Computed values

GGA-PBEsol gives the band of the O-H stretch of hydrogen-bonded OH bonded to Si (the lower in wavenumber of 2 such; one mode per cell) at the reacting site after the step O-H* + SiMe3(NEt2) → O-SiMe2(NEt2)* + CH4 on α-cristobalite SiO2(101) with 4.9 single silanols per nm² (1.6 nm² cell) (remark: not checked against measurements; the product may have lower forms; rough, from few k-points) an IR band intensity per simulation cell (sum over both field directions parallel to the surface) of 1300 km/mol.
GGA-PBEsol gives the band of the O-H stretch of OH bonded to two Hf (one mode per cell) at the reacting site before the step O-H* + O-HfCl3* → (O)2HfCl2* + HCl (earlier: HfCl4 binds at O-H and loses Cl as HCl; one surface proton had also moved) on hydroxylated m-HfO2(001) with 7.6 bridging OH/nm² (1.1 nm² cell) (remark: not checked against measurements) a surface-normal component of the infrared intensity per cell of 30 km/mol.
rev-vdW-DF2 predicts that the band of the Hf-Cl stretch of Cl bonded to Hf (one mode per cell) at the reacting site before the step O-H* + O-HfCl3* → (O)2HfCl2* + HCl (earlier: HfCl4 binds at O-H and loses Cl as HCl) on hydroxylated m-ZrO2(-111) with 4.5 bridging OH/nm² (1.3 nm² cell) (remark: not checked against measurements; less sure, as it couples to atoms that were held) has a surface-normal component of the infrared intensity per cell of 11 km/mol.
rev-vdW-DF2 predicts that the band of the symmetric N-H stretch of hydrogen-bonded NH2 bonded to Si (mixed with the N-H stretch of weakly hydrogen-bonded NH bonded to two Si; one mode per cell) at the reacting site after the step N-H* + N-Hf(NH2)3* → (N)2Hf(NH2)2* + NH3 (earlier: HfCl4 binds at N-H and loses Cl as HCl, then NH3 replaces the grafted group's Cl with NH2, releasing HCl (three times)) on β-Si3N4(0001) with 6.0 NH2 and 6.0 NH per nm² (1.5 nm² cell) (remark: not checked against measurements; the product may have lower forms) has a surface-normal component of the infrared intensity per cell of 11 km/mol.
rev-vdW-DF2 gives the band of the bend of OH bonded to Ga and In (the lower in wavenumber of 2 such; one mode per cell) at the reacting site after the step O-H* + O-MoO2Cl* → (O)2MoO2* + HCl (earlier: MoO2Cl2 binds at O-H and loses Cl as HCl) on amorphous InGaZnO4 surface with 6.9 OH groups per nm² (1.2 nm² cell) (remark: not checked against measurements; one small patch, and a learned potential made the glass; the product may have lower forms) a surface-normal component of the infrared intensity per cell of 9.9 km/mol.
GGA-PBEsol gives the band of the torsion of OH bonded to Si (2 modes per cell) at the reacting site after the step O-H* + MoO2Cl2 → O-MoO2Cl* + HCl on Si0.5Ge0.5(100) surface with OH on the dimer Si and H on the dimer Ge, in a zigzag pattern along each row (1.2 nm² cell) (remark: not checked against measurements; one random arrangement of the alloy; the product may have lower forms) a surface-normal component of the infrared intensity per cell of 3.0 km/mol.
r2SCAN+rVV10 gives the band of the symmetric Si-Cl stretch of Cl bonded to Si (mixed with the Ge-Si stretch of Si bonded to three Cl and Ge; one mode per cell) at the reacting site after the step SiCl2(g) + Cl* → SiCl3* (at a surface Ge atom next to Si) on Cl-terminated Si(001)-(2×1) (2.4 nm² cell) (remark: not checked against measurements; the product may have lower forms) a surface-normal component of the infrared intensity per cell of 20 km/mol.
r2SCAN+rVV10 predicts that the band of the antisymmetric Ru-O stretch of O bonded to three Ru (4 modes per cell) at the reacting site after the step O2 → O* + O* (O2 dissociates at its O-O bond) on bare Ru(0001) surface (1.0 nm² cell) (remark: not checked against measurements; the product may have lower forms) has a surface-normal component of the infrared intensity per cell of 0.2 km/mol.
GGA-PBEsol predicts that the band of the symmetric C-H stretch of CH3 bonded to Al (one mode per cell) at the reacting site after the step AlMe3 → AlMe2* + Me* on bare Mo(110) surface (1.1 nm² cell) (remark: not checked against measurements; the product may have lower forms) has a surface-normal component of the infrared intensity per cell of 5.4 km/mol.
rev-vdW-DF2 gives the band of the antisymmetric deformation of CH3 bonded to O (mixed with the umbrella of CH3 bonded to O; 4 modes per cell) at the reacting site after the step O-H* + SiPh(OMe)3 → O-SiPh(OMe)2* + MeOH on OH-terminated α-Al2O3(0001) with 15.3 bridging OH nm⁻² (1.4 nm² cell) (remark: not checked against measurements; the product may have lower forms) a surface-normal component of the infrared intensity per cell of 4.0 km/mol.
rev-vdW-DF2 predicts that the band of the scissor of NH2 bonded to Ga (2 modes per cell) at the reacting site before the step N-H* + SiMe3(NMe2) → N-SiMe3* + HNMe2 on GaN(10-10), with one NH2 on each top Ga and one H on each top N (1.0 nm² cell) (remark: not checked against measurements) has a surface-normal component of the infrared intensity per cell of 17 km/mol.
r2SCAN+rVV10 predicts that the band of the bend of NH bonded to N and two Rh (the higher in wavenumber of 2 such; one mode per cell) at the reacting site after the step N2H4 → NHNH2* + H* (N2H4 dissociates at a bond to H) on bare Rh(111) surface (1.0 nm² cell) (remark: not checked against measurements; the product may have lower forms) has a surface-normal component of the infrared intensity per cell of 0.0 km/mol.
GGA-PBEsol gives the band of the antisymmetric Hf-N stretch of N bonded to two C and Hf (mixed with the rock of CH3 bonded to N; skeletal bend at N bonded to two C and Hf; 2 modes per cell) at the reacting site after the step O-H* + Hf(NMe2)4 → O-Hf(NMe2)3* + HNMe2 on AlN(10-10) fully covered with Al–OH and N–H groups (one adsorbate per top-layer Al or N) (0.9 nm² cell) (remark: not checked against measurements; the product may have lower forms; rough, from few k-points) an IR band intensity per simulation cell (sum over both field directions parallel to the surface) of 190 km/mol.
GGA-PBEsol predicts that the band of the Mo-Cl stretch of Cl bonded to Mo (mixed with the skeletal bend at Mo bonded to Cl, Ge and two O; one mode per cell) at the reacting site after the step Ge-H* + MoO2Cl2 → Ge-MoO2Cl* + HCl on H-terminated Ge(111) (one H per surface Ge atom) (1.2 nm² cell) (remark: not checked against measurements; the product may have lower forms) has a surface-normal component of the infrared intensity per cell of 15 km/mol.
GGA-PBEsol predicts that the band of the symmetric Ru-C stretch of CH bonded to two C and Ru (one mode per cell) at the reacting site after the step RuCp2 → Ru(C5H5)* + C5H5* on bare Al(111) surface (1.1 nm² cell) (remark: not checked against measurements; the product may have lower forms) has a surface-normal component of the infrared intensity per cell of 0.2 km/mol.
rev-vdW-DF2 gives the band of the rock of CH3 bonded to N (the highest in wavenumber of 3 such; one mode per cell) at the reacting site before the step SiMe3* → SiMe2* + Me* (earlier: SiMe3(NMe2) dissociates at its bond to NMe2) on bare Ir(111) (1.0 nm² cell) (remark: not checked against measurements) a surface-normal component of the infrared intensity per cell of 0.6 km/mol.
GGA-PBEsol gives the band of the Mo-O stretch of O bonded to Mo and W (one mode per cell) at the reacting site after the step MoOCl4 → MoOCl3* + Cl* on bare W(110) (1.1 nm² cell) (remark: not checked against measurements; the product may have lower forms) a surface-normal component of the infrared intensity per cell of 0.1 km/mol.